DFT results

Crystal  Space group  System  Theory  Remark  Result
ScHfMn4  F-43m  -  GGA-PBEsol  doubtful: the average over energy may be far from the value at the Fermi level itself, and can even change the other way  spin polarisation near the Fermi level 23.14 %
(001)-oriented FePt2 surface  I4_1/amd  5.7 Å thick film  r²SCAN  doubtful  spin polarisation near the Fermi level -39.78 %
ErCoIn5  P4/mmm  -  r²SCAN  -  spin polarisation near the Fermi level -46.81 %; largest spin moment on one atom 2.723 μB
Co3Cu  P-6m2  Al substituting for Co (site 2 of 4), 16.7% Al doping  optB86b-vdW  doubtful  spin polarisation near the Fermi level -30.11 %; net spin moment of the cell 5.194 μB
Co3Ag2Cu3  Cm  neutral Co-on-Ag antisite defect (site 2 of 2), supercell of 24 atoms  HSE12  doubtful: the cells may be in different spin or electronic states, so their differences needn't come from the stated change  spin polarisation near the Fermi level -16.37 %; net spin moment of the cell 20.03 μB; largest spin moment on one atom 2.242 μB
(110)-oriented Mg4MnPd5 surface  P4/mmm  6.4 Å thick film  HSE  not the ground state  spin polarisation near the Fermi level -4.10 %; largest spin moment on one atom 4.548 μB
Na2PdNiO4  P2/m  Cu substituting for Pd, 25% Cu doping  r²SCAN  -  spin polarisation near the Fermi level 37.98 %; largest spin moment on one atom 1.514 μB
(001)-oriented Mn5Ga6 surface  Immm  5.9 Å thick film  HSE12  doubtful  spin polarisation near the Fermi level -19.82 %
(100)-oriented CeZn2Al2 surface  I4/mmm  4.2 Å thick film  GGA-PBEsol  -  spin polarisation near the Fermi level 69.71 %; largest spin moment on one atom 0.551 μB
AgCu2Cl4  P-42m  neutral Cu vacancy, 28-atom cell  vdW-DF  doubtful: the smearing may have much effect on the result  spin polarisation near the Fermi level -2.82 %; net spin moment of the cell 0.440 μB; largest spin moment on one atom 0.038 μB
MnFePt2Ni12  P4/mmm  -  SOGGA11  doubtful: the average over energy may be far from the value at the Fermi level itself, and can even change the other way  spin polarisation near the Fermi level -28.60 %
L12 MnPt3  Pm-3m  Ti substituting for Mn, 1/8 substitution  DFT-LDA  -  spin polarisation near the Fermi level 37.93 %; net spin moment of the cell 28.74 μB; largest spin moment on one atom 3.626 μB
Sc5CoAg4  P4/mmm  (110) surface, 4.6 Å film  r²SCAN  doubtful  spin polarisation near the Fermi level -10.57 %
Cr5Mn  -  (100) film, about 13 Å thick ({100} on the underlying cubic axes), with Fe for the outermost Cr  r²SCAN  doubtful: the cells may be in different spin or electronic states, so their differences needn't come from the stated change  spin polarisation near the Fermi level -23.29 %
CrAl12  -  slab cut parallel to the (001) plane, approximately 8 Å thick, with Zn on the outermost Al sites  r²SCAN  doubtful  spin polarisation near the Fermi level 6.55 %
RhCo  I41/amd  (110) surface, 5.1 Å film  HSE  doubtful  spin polarisation near the Fermi level -29.82 %